Simulation summary

compound	symmetry	method	result
TiAu2Zn3	No. 12	DFT-r2SCAN	nearest neighbours (Au–Zn) 2.54 Å; nearest neighbours (Ti–Ti) 2.72 Å
C6H2NF5	Cc	r²SCAN+rVV10	nearest neighbours (H–N) 1.01 Å; nearest neighbours (C–F) 1.34 Å; nearest neighbours (C–N) 1.37 Å